Simulation summary

According to HSE06+D3(BJ), InSbS3 (P3m1) (same cell size and shape as InSbSe3) has an electron effective mass m* of 0.28 m_0.
According to GGA-PBEsol, a two-dimensional structure of indium monoselenide (-0.8% uniaxial strain along the shortest lattice vector) has an E_vac − E_CBM of 4.3 eV.